rev-vdW-DF2 predicts that the surface reaction CH2CC_ads → CHCC_ads + H_ads on single-crystal Ru(10-15) (remark: not checked against measurements) has a ΔE of reaction with adsorbates at infinite separation of 0.16 eV.